Q: What does DFT (r2SCAN) give for a Zn atom (bonded to 4 O; 2.36 Å from the defect) at interstitial H (charge +1; as a hydroxyl; nearest metals Zn at 2.4 Å, Zn at 2.5 Å, In at 2.6 Å, Ga at 2.9 Å and In at 3.0 Å) in amorphous InGaZnO4 (cooled at 3 K/ps) (remark: not checked against measurements; a learned potential made the glass; includes a lasting rearrangement of the glass; without the cell's charged background, about 0.2 eV higher per unit of positive charge; with the core hole its sign may differ)?
A: The initial-state Zn 1s binding energy relative to the average for zinc in the defect-free film is 0.13 eV and the initial-state Zn 1s core-level shift (CLS) from the same atom's binding energy in the pristine structure is 0.07 eV.